First-principles data

Task: estimate the HSE06 hybrid DFT result for the F-N pair (F$_{O}$–N$_{i}$) in monoclinic hafnium oxide (charge +1, spin 1/2, on the O site with 3 Hf at a mean 2.08 Å, about C1 symmetry, nucleus: Hf with 7 O at 2.04 to 2.31 Å and 1 N at 2.78 Å, 2.78 Å from the atom with the most spin) (remark: this charge is never the stable one; the isotropic part lacks core polarization).
Answer: hafnium-177 hyperfine interaction tensor eigenvalue closest to zero -2.29 MHz, ¹⁷⁷Hf HFC principal value A$_{ii}$ (second largest in magnitude) -3.67 MHz and ¹⁷⁷Hf A-tensor eigenvalue of largest magnitude -4.64 MHz